With HSE06-D3(BJ)//r²SCAN+rVV10, we obtain for the reaction GeCl3* + H* → GeCl2* + HCl(g) (elimination from an adsorbed fragment; the group's Cl leaves with the other site's H, and its Ge atom bonds to that site) at two bonded surface atoms (Ge-GeCl3 and Ge-H) on otherwise H-covered Si(110) (1.25 nm² cell) (remark: its k-points omit Γ, so the gap may be too wide) a computed gap of the thin slab with its surface states (before the step) of 2.48 eV, a highest occupied level of the slab (before the step, relative to vacuum) of -6.26 eV, a lowest unoccupied level of the slab (before the step, relative to vacuum) of -3.78 eV, a computed gap of the thin slab with its surface states (after the step, with any gaseous product gone) of 2.05 eV, a highest occupied level of the slab (after the step, with any gaseous product gone, relative to vacuum) of -6.02 eV and a lowest unoccupied level of the slab (after the step, with any gaseous product gone, relative to vacuum) of -3.97 eV.
Calculations on the etch step (*Si)2(*SiH)Si(OCH3) + HCl(g) → (*Si)2SiCl(OCH3) + *SiH2 (HCl breaking the Si-Si dimer bond) on H/Si(100)-(2×1) with H-Si-Si-H dimers (1.18 nm² cell) with HSE06-D3(BJ)//r²SCAN+rVV10 (remark: its k-points omit Γ, so the gap may be too wide) yield a computed gap of the thin slab with its surface states (before the step) of 2.08 eV, a highest occupied level of the slab (before the step, relative to vacuum) of -5.44 eV, a lowest unoccupied level of the slab (before the step, relative to vacuum) of -3.36 eV, a computed gap of the thin slab with its surface states (at the transition state) of 2.15 eV and a computed gap of the thin slab with its surface states (with the products adsorbed) of 2.16 eV.
With HSE06-D3(BJ)//r²SCAN+rVV10, we obtain for the reaction O-InMe2* + MeNH2 → O-InMe(NHMe)* + CH4 (co-reactant's ligand exchange; following O-H* + InMe3 → O-InMe2* + CH4; the grafted In is bonded to one O and one OH of the surface) on α-cristobalite SiO2(101) with 4.9 single silanols per nm² (1.63 nm² cell) a computed gap of the thin slab with its surface states (before the step) of 5.88 eV, a highest occupied level of the slab (before the step, relative to vacuum) of -7.14 eV, a lowest unoccupied level of the slab (before the step, relative to vacuum) of -1.26 eV and a computed gap of the thin slab with its surface states (at the transition state) of 5.97 eV.
With HSE06-D3(BJ)//r²SCAN+rVV10, we obtain for the etch step (*Ge)2GeI2 + HI(g) → (*Ge)GeI3 + *GeH (HI breaking the Ge-Ge back bond; once the site has reacted with 1 HI) on H/Ge(100)-(2×1) with H-Ge-Ge-H dimers (1.28 nm² cell) (remark: its k-points omit Γ, so the gap may be too wide) a computed gap of the thin slab with its surface states (before the step) of 1.85 eV, a highest occupied level of the slab (before the step, relative to vacuum) of -5.37 eV, a lowest unoccupied level of the slab (before the step, relative to vacuum) of -3.52 eV, a computed gap of the thin slab with its surface states (at the transition state) of 1.07 eV and a computed gap of the thin slab with its surface states (with the products adsorbed) of 1.49 eV.